{"formula": "tetragonal VGeSb(100) slab", "sg": "P4/nmm, No. 129", "case": "7.2 Å film", "xc": "HSE", "DOS within ~0.2 eV of E_F [states/eV per atom]": 0.212, "spin polarization ratio near the Fermi energy [%]": -61.28, "largest atomic spin magnetic moment [μB]": 2.080}
{"formula": "tetragonal FePd2Au(110) slab", "sg": "P4/mmm, No. 123", "case": "7.8 Å film", "xc": "BLYP", "DOS within ~0.2 eV of E_F [states/eV per atom]": 0.733, "spin polarization ratio near the Fermi energy [%]": -64.05, "largest atomic spin magnetic moment [μB]": 3.270}
{"formula": "CoPt2O6", "case": "(10-10) surface slab, about 13 Å thick (on the ordered crystal's own axes), with S for the outermost O", "xc": "GGA-PBEsol", "remark": "doubtful", "DOS within ~0.2 eV of E_F [states/eV per atom]": 0.498, "spin polarization ratio near the Fermi energy [%]": -48.17}
{"formula": "Sc5SeS5", "sg": "C2/m", "case": "(100) surface, 16.4 Å film", "xc": "r²SCAN+SOC", "DOS within ~0.2 eV of E_F [states/eV per atom]": 0.362}
{"formula": "trigonal ordered ZrSb0.5As0.25P0.25(11-20) slab", "sg": "P-3m1, No. 164", "case": "9.6 Å film", "xc": "HSE", "DOS within ~0.2 eV of E_F [states/eV per atom]": 0.344}
{"formula": "In3Ga2Sn2", "sg": "C2/m", "case": "(100) surface, 10.2 Å film", "xc": "HSE", "remark": "doubtful", "DOS within ~0.2 eV of E_F [states/eV per atom]": 0.359}
{"formula": "tetragonal Ru2CoCuAl4(110) slab", "sg": "P4mm, No. 99", "case": "4.2 Å film", "xc": "GGA-PBEsol", "DOS within ~0.2 eV of E_F [states/eV per atom]": 1.066, "spin polarization ratio near the Fermi energy [%]": -21.34, "largest atomic spin magnetic moment [μB]": 0.485}
{"formula": "IrSbAs", "case": "(001) surface slab, about 9 Å thick (on the ordered crystal's own axes), with P for the outermost As", "xc": "vdW-DF-cx", "DOS within ~0.2 eV of E_F [states/eV per atom]": 0.412}
{"formula": "Fe5Ni", "case": "(010) surface slab, about 15 Å thick ({110} on the underlying cubic axes)", "xc": "GGA-PBEsol", "remark": "not the ground state; doubtful", "DOS within ~0.2 eV of E_F [states/eV per atom]": 1.509, "spin polarization ratio near the Fermi energy [%]": -9.76, "largest atomic spin magnetic moment [μB]": 2.783}
{"formula": "trigonal HfZrBiSb", "sg": "P-3m1, No. 164", "xc": "HSE", "DOS within ~0.2 eV of E_F [states/eV per atom]": 0.279}
{"formula": "rhombohedral Ba2NiCu(11-20) slab", "sg": "R3m, No. 160", "case": "6.4 Å film", "xc": "LDA", "DOS within ~0.2 eV of E_F [states/eV per atom]": 0.633}
{"formula": "orthorhombic Ru3Co2Cu(010) slab", "sg": "Amm2, No. 38", "case": "7.9 Å film", "xc": "r²SCAN", "DOS within ~0.2 eV of E_F [states/eV per atom]": 0.949, "spin polarization ratio near the Fermi energy [%]": -1.84, "largest atomic spin magnetic moment [μB]": 2.093}
{"formula": "Ti2NbRh3", "sg": "P4/mmm", "case": "(110) surface, 6.2 Å film", "xc": "r²SCAN+SOC", "DOS within ~0.2 eV of E_F [states/eV per atom]": 0.786}
{"formula": "tetragonal Cu2Al(001) slab", "sg": "I41/amd, No. 141", "case": "11.1 Å film", "xc": "GGA-PBEsol", "DOS within ~0.2 eV of E_F [states/eV per atom]": 0.277}
{"formula": "orthorhombic Ir5Pt(010) slab", "sg": "Cmmm, No. 65", "case": "11.6 Å film", "xc": "HSEsol", "remark": "doubtful", "DOS within ~0.2 eV of E_F [states/eV per atom]": 0.960}
{"formula": "tetragonal SrSc4Zn5(101) slab", "sg": "P4/mmm, No. 123", "case": "10.0 Å film", "xc": "BEEF-vdW", "DOS within ~0.2 eV of E_F [states/eV per atom]": 1.129}
{"formula": "tetragonal CaNiCN(100) slab", "sg": "P4/nmm, No. 129", "case": "6.8 Å film", "xc": "GGA-PBEsol", "remark": "doubtful: the average over energy may be far from the value at the Fermi level itself, and can even change the other way", "DOS within ~0.2 eV of E_F [states/eV per atom]": 0.445}
{"formula": "tetragonal BaAl2Sn2(100) slab", "sg": "I4/mmm, No. 139", "case": "9.3 Å film", "xc": "TASK", "remark": "doubtful", "DOS within ~0.2 eV of E_F [states/eV per atom]": 0.346}
{"formula": "TiNbMoCo", "sg": "Imm2", "case": "(100) surface, 9.6 Å film", "xc": "GGA-PBEsol", "DOS within ~0.2 eV of E_F [states/eV per atom]": 1.231}
{"formula": "Zr3Pt3ZnAl2", "case": "(010) surface slab, about 12 Å thick ({10-10} on the underlying hexagonal axes), with Cu for the outermost Pt", "xc": "r²SCAN", "DOS within ~0.2 eV of E_F [states/eV per atom]": 0.673}
{"formula": "tetragonal NbRh(101) slab", "sg": "P4/mmm, No. 123", "case": "4.6 Å film", "xc": "HSE12s+SOC", "remark": "doubtful: the cells may differ in a second way, such as a distortion that only some of them made, so their differences needn't come from the stated change", "DOS within ~0.2 eV of E_F [states/eV per atom]": 1.016}
{"formula": "RuIr2Co", "case": "(100) film, about 8 Å thick ({110} on the underlying tetragonal axes)", "xc": "r²SCAN", "DOS within ~0.2 eV of E_F [states/eV per atom]": 1.083, "spin polarization ratio near the Fermi energy [%]": -8.06, "largest atomic spin magnetic moment [μB]": 2.087}
{"formula": "monoclinic NbWSnS6", "sg": "Cm, No. 8", "xc": "r²SCAN+D3(BJ)", "DOS within ~0.2 eV of E_F [states/eV per atom]": 0.344}
{"formula": "rhombohedral NiTe(11-20) slab", "sg": "R3m, No. 160", "case": "10.3 Å film", "xc": "r²SCAN+rVV10+SOC", "DOS within ~0.2 eV of E_F [states/eV per atom]": 0.525}
{"formula": "monoclinic Au4Sn2Bi3(001) slab", "sg": "C2/m, No. 12", "case": "8.1 Å film", "xc": "HSE", "remark": "doubtful", "DOS within ~0.2 eV of E_F [states/eV per atom]": 0.334}
{"formula": "Ni2Si", "sg": "Fm-3m", "case": "(111) surface, 12.1 Å film", "xc": "r²SCAN", "DOS within ~0.2 eV of E_F [states/eV per atom]": 0.452}
{"formula": "tetragonal NbZnGa(100) slab", "sg": "P4/nmm, No. 129", "case": "9.2 Å film", "xc": "rMS-RPBEl", "DOS within ~0.2 eV of E_F [states/eV per atom]": 0.561}
{"formula": "rhombohedral V2WMo2", "sg": "R-3m, No. 166", "xc": "SCAN+rVV10", "DOS within ~0.2 eV of E_F [states/eV per atom]": 0.565}
{"formula": "rhombohedral Sc4PtAu2Zn(11-20) slab", "sg": "R-3m, No. 166", "case": "4.7 Å film", "xc": "GGA-PBEsol", "DOS within ~0.2 eV of E_F [states/eV per atom]": 1.001}
{"formula": "Rh8Pt", "case": "(110) surface slab, about 11 Å thick ({100} on the underlying cubic axes), with Co for the outermost Rh", "xc": "r²SCAN", "DOS within ~0.2 eV of E_F [states/eV per atom]": 0.971, "spin polarization ratio near the Fermi energy [%]": -24.74, "largest atomic spin magnetic moment [μB]": 2.255}
{"formula": "tetragonal Pt8In", "sg": "I4/mmm, No. 139", "xc": "LDA", "DOS within ~0.2 eV of E_F [states/eV per atom]": 0.999}
{"formula": "tetragonal Sr6MgAg(100) slab", "sg": "I4/mmm, No. 139", "case": "14.3 Å film", "xc": "HSE", "DOS within ~0.2 eV of E_F [states/eV per atom]": 1.002}